{"compound": "low quartz (SiO2)", "system": "complex formed by Si-site B and Si-site C, charge 0, spin 1/2, about C1 symmetry, nucleus: O with 1 Si at 1.66 Å, with the most spin", "method": "hybrid DFT (HSE06)", "isotropic part of the ¹⁷O hyperfine tensor [MHz]": -37.3, "¹⁷O anisotropic hfi parameter (A∥ − a)/2 [MHz]": -136, "¹⁷O NQCC [MHz]": -16.0, "electric field gradient asymmetry parameter": 0.48, "site spin magnetisation (Voronoi-cell integration) [electrons]": 0.937, "atomic s spin population ρs (PAW sphere) [electrons]": 0.012}
{"compound": "bare Mo(110) slab", "system": "reaction MoCl5 → MoCl4* + Cl* at a full inhibitor layer of acetone (bound by acetone → C3H5O* + ½ H2; 4.6 per nm²), surface cell area 1.54 nm², p = 10 Pa", "method": "transition-state theory on rev-vdW-DF2//r²SCAN+rVV10", "remark": "not checked against measurements; each molecule is taken to wait as the bound ion; from a constrained structure, not a true saddle; the adsorbed precursor is ionized, so this holds only at about one per cell; the inhibitors move aside, over an unknown barrier; with estimated vibrations", "common logarithm of the forward reaction rate coefficient (per second, from the adsorbed state) at 400 °C": 7.6}
{"compound": "Si(111), with one F on each top Si atom", "system": "etch step (*Si)3Si• + SF6(g) → (*Si)3SiF + SF5(g) (the dangling bond taking F from SF6), 1.15 nm² cell", "method": "rev-vdW-DF2//r²SCAN+rVV10", "remark": "r2SCAN+rVV10 missed its lab check on barriers; semilocal DFT tends to lower or remove radicals' barriers", "E(TS) − E(adsorbed state) [eV]": 0.15, "TS energy relative to separated reactants [eV]": -0.01, "energy barrier of the back reaction from the adsorbed products [eV]": 1.67, "largest cumulative energy rise from any state to a later one on the reaction and desorption pathway [eV]": 0.15}
{"compound": "cubic GaP", "system": "Si in an interstitial position", "method": "hybrid DFT (HSE06)", "remark": "a lower state may be missing; the guest may have taken a host atom's site; a further charge may be stable; this method missed its lab check", "lowest value of q among the stable charge states [e]": -2}
{"compound": "BaAu2Sb2 (barium gold antimonide)", "space_group": "P21/m", "system": "geometry optimized at the r²SCAN level, axis convention b < a < c", "method": "LAK", "remark": "without dispersion, so weakly bound layers or chains may lie too far apart", "average carrier speed at the Fermi level [×10⁵ m/s]": 7.43}
{"compound": "non-polar orthorhombic (Pbcn) HfO2 with Sn on 6.25% of the cation sites and uncompensated vacancies on 3.12% of the O sites", "system": "stress-free, one quasi-random Hf30Sn2O62 cell", "method": "r²SCAN+rVV10", "effective number of nearest neighbors of Sn": 4.3, "mean bond length of tin atoms [Å]": 2.203, "effective number of nearest neighbors of Hf": 5.7, "mean bond length of hafnium atoms [Å]": 2.074, "effective number of nearest neighbors of O": 2.9, "mean bond length of oxygen atoms [Å]": 2.078}
{"compound": "O interstitial in 5:1:3 (In:Ga:Zn) amorphous In-Ga-Zn oxide", "system": "at a site where it rests at charge 0 as a peroxide ion, with O bonded to Zn at 2.02 Å, Zn at 2.10 Å, In at 2.23 Å, and O bonded to Zn at 2.00 Å, In at 2.31 Å", "method": "hybrid DFT (HSE06)", "remark": "a learned potential made the glass; not checked against measurements, and a related check on crystals missed; a single hole may be bound too weakly; one site in one model", "transition level ε(0/-) measured down from the CBM [eV]": 0.68, "transition level ε(-/2-) measured down from the CBM [eV]": 1.02, "transition level ε(0/-) measured from the VBM [eV]": 1.42, "transition level ε(-/2-) measured from the VBM [eV]": 1.08}
{"compound": "IrCl(CO)2 adsorbed on Si-terminated IrSi(011) (axes b < a < c)", "method": "rev-vdW-DF2", "net Bader charge of the adsorbate [e]": -0.99, "work function change upon adsorption at one adsorbate per 1.57 nm² [eV]": 0.17, "highest-frequency harmonic mode of the adsorbate [cm^-1]": 2032}
{"compound": "yttrium- and cerium-doped Pca2_1 HfO2 with the two dopants on 12.5% and 6.25% of the cation sites respectively and 3.12% of the O sites vacant for charge compensation", "system": "zero stress, single Hf26Y4Ce2O62 SQS, single domain, axis 1 ∥ long axis, axis 3 ∥ P (fluorite reference)", "method": "DFT-LDA", "remark": "not checked against measurements; the polar phase is strongly distorted", "piezoelectric charge constant d33 [pm/V]": -1.2, "piezoelectric charge constant d31 [pm/V]": 1.1, "piezoelectric charge constant d32 [pm/V]": -2.0, "piezoelectric charge constant d15 [pm/V]": 5.6, "piezoelectric charge constant d24 [pm/V]": 6.6, "clamped-film piezoelectric coefficient d33,f along c [pm/V]": -1.58}
{"compound": "beta-Si3N4", "space_group": "P63/m", "system": "Ge on Si's site, charge -1, spin 1/2, about Cs symmetry, nucleus: Si with 4 N at 1.71 to 1.74 Å, 5.88 Å from the atom with the most spin, mean of 2 alike", "method": "hybrid DFT (HSE06)", "remark": "this charge is never the stable one", "site spin magnetisation (Voronoi-cell integration) [electrons]": 0.005, "atomic s spin population ρs (PAW sphere) [electrons]": 0.002, "p-orbital spin population in the atom's PAW sphere [electrons]": 0.002, "d-orbital spin population in the atom's PAW sphere [electrons]": 0.001}
{"compound": "bare W(110) vs. AlN(0001) with every outermost Al atom capped, NH2:NH3 = 3:1", "system": "initial uptake of tetrakis(dimethylamido)hafnium with no inhibitor, precursor pressure at the surface 10 Pa", "method": "transition-state theory on optB88-vdW//r²SCAN+rVV10 (no better than guessing on published processes)", "remark": "r2SCAN+rVV10 missed its lab check on sticking probabilities; first steps on ideal surfaces, not a film's selectivity; this approach missed its lab check on selectivity; uptake on W(110) may be too high", "log10 of the W(110)/AlN uptake rate ratio at 150 °C": 7.1, "log10 of the W(110)/AlN uptake rate ratio at 250 °C": 7.3, "log10 of the W(110)/AlN uptake rate ratio at 350 °C": 7.4}
{"compound": "planar-constrained hexagonal h-AlN with 8.33% of the cations replaced by B", "system": "lattice-matched in plane to wurtzite (0001), biaxially strained by 0%, one SQS supercell (Al44B4N48)", "method": "DFT (r2SCAN)", "remark": "not checked against measurements", "cell length a [Å]": 3.065, "c-axis lattice parameter [Å]": 4.596}
{"compound": "diamond (C)", "system": "substitutional N, defects of charge -1, ignoring scattering from mobile carriers", "method": "HSE06 (partly with r²SCAN force constants) + T-matrix and Boltzmann transport", "remark": "the same calculation in r2SCAN missed its lab check on dopants that give free carriers; from a small supercell, whose images affect the defect strongly", "defect concentration giving ΔκL/κL,0 = −10% at 300 K [per cm³]": 3.3e+18, "defect concentration giving ΔκL/κL,0 = −50% at 300 K [per cm³]": 5.2e+19}
{"compound": "amorphous InGaZnO4 of low density (4.75 g/cm³)", "system": "Zn atom (bonded to 4 O; 3.45 Å from the defect) at interstitial H (charge -1; as a hydroxyl; nearest metals Ga at 2.4 Å, In at 2.5 Å, In at 2.6 Å, In at 2.8 Å and Ga at 3.0 Å)", "method": "LAK on r²SCAN geometries", "remark": "such values missed their lab check; a learned potential made the glass; it may ionize in a larger cell; metals trap two of the electrons, and in HSE06 such forms are almost never as stable as charge +1", "C_Q (e²qQ/h) of ⁶⁷Zn [MHz]": 19.8}
{"compound": "HfPdSi", "space_group": "Pnma", "system": "r2SCAN structure, axes b < a < c", "method": "LAK", "remark": "its Fermi surface is small, so slight doping could change this greatly", "Sharvin conductance per unit area through the (001) plane [×10¹⁵ S/m²]": 0.0366, "Sharvin conductance per unit area through the (100) plane [×10¹⁵ S/m²]": 0.0413, "Sharvin conductance per unit area through the (010) plane [×10¹⁵ S/m²]": 0.0529, "Sharvin conductance per unit area through the (110) plane [×10¹⁵ S/m²]": 0.0516, "Sharvin conductance per unit area through the (101) plane [×10¹⁵ S/m²]": 0.0388, "Sharvin conductance per unit area through the (011) plane [×10¹⁵ S/m²]": 0.0501}
{"compound": "amorphous phase of In-Ga-Zn-O with 3:1:1 cation stoichiometry", "system": "O atom (bonded to 3 In; 2.94 Å from the defect) at an O vacancy holding one H (charge +1; as H on metal; the missing O was bonded to 1 In and 3 Zn; nearest metals Zn at 2.0 Å, Zn at 2.1 Å, Zn at 2.4 Å, In at 2.5 Å and In at 3.0 Å)", "method": "DFT (r2SCAN)", "remark": "not checked against measurements; a learned potential made the glass; without the cell's charged background, about 0.2 eV higher per unit of positive charge; with the core hole its sign may differ", "initial-state O 1s core-level binding energy shift relative to the O average in the defect-free film [eV]": -0.37, "initial-state O 1s core-level binding energy shift relative to the same atom in the defect-free structure [eV]": -0.10}
{"compound": "beta-Ga2O3", "space_group": "C2/m", "system": "In on Ga's site next to a vacancy of O, charge 0, on the O site with 3 Ga at 1.84 to 1.94 Å and the Ga site with 4 O at 1.84 to 1.87 Å, atom: In with 3 O at 2.06 to 2.12 Å and 1 Ga at 2.56 Å, part of the defect", "method": "HSE06 ΔSCF on r²SCAN geometries", "remark": "such values missed their lab check, which had only other elements", "In 3d core-level shift with respect to In_Ga in the 0 charge state [eV]": -0.01}
{"compound": "monoclinic HfO2", "space_group": "P21/c", "system": "Ni on Hf's site, net spin 2 μB at charge -2 and 1 μB at charge -3", "method": "HISS", "remark": "a lower electronic state was found; such values missed their lab check", "vertical optical ionization energy, electron to the conduction band, initial charge state -3 [eV]": 2.13}
{"compound": "(100) facet of Fe", "method": "RPBE", "E_vac − EF [eV]": 3.71}
{"compound": "2H-MoS2", "space_group": "P63/mmc", "system": "Pt on Mo's site", "method": "hybrid DFT (HSE06)", "nearest-neighbour distance dNN of Pt (neighbour: S), charge 0 [Å]": 2.30, "off-center distance of the Pt dopant, charge state 0 [Å]": 0.57, "nearest-neighbour distance dNN of Pt (neighbour: S), charge -1 [Å]": 2.30, "off-center distance of the Pt dopant, charge state -1 [Å]": 0.62, "nearest-neighbour distance dNN of Pt (neighbour: S), charge -2 [Å]": 2.30, "off-center distance of the Pt dopant, charge state -2 [Å]": 0.66}
{"compound": "gaseous InCl2(NMe2)", "system": "name: dichloro(dimethylamido)indium", "method": "ωB97X-D3(BJ)", "E_ZPE [eV]": 2.298}
{"compound": "As substituting for Si at the coincidence interface of tetragonal MoSi2(110) with β-Si3N4(0001)", "system": "substitution at the most compressed Si site, coverage one solute per 0.53 nm², 3 and 1 surface cells matched, relative rotation 29.9°, Si3N4 strained 3.1% and 2.8%", "method": "DFT (r2SCAN)", "remark": "not checked against measurements; an idealized interface, with no sites tried inside the Si3N4", "energy of the segregated solute minus that of the solute on a substitutional site in bulk MoSi2 [eV]": 0.15}
{"compound": "rocksalt MgO with 4 Mg replaced by Be in a supercell of 16 formula units", "system": "one quasi-random cell, (111) film at -2% biaxial strain, space group P1, pseudocubic axes a ≤ b ≤ c, single domain at 0 K and fixed strain", "method": "DFT (PBEsol)", "remark": "the same calculation in r2SCAN+rVV10 missed its lab check; for one orientation of the dopants; r2SCAN+rVV10 misses the rise in permittivity seen in real (Be,Mg)O films", "orientationally averaged static dielectric constant": 10.2, "static out-of-plane permittivity": 10.7, "static relative permittivity along the a axis": 10.3, "static permittivity in the b direction": 9.54, "c-axis static dielectric constant": 10.7}
{"compound": "one Re atom on a substrate-free 1H-MoS2 single layer with an isolated S vacancy in the upper atomic plane of S", "method": "HSE06+rVV10 on r²SCAN+rVV10 geometries", "remark": "the same calculation in r2SCAN+rVV10 missed its lab check; a lower state that displaces an atom of the sheet isn't counted", "lowest-energy-site energy with respect to an adatom on the pristine monolayer [eV]": -3.38}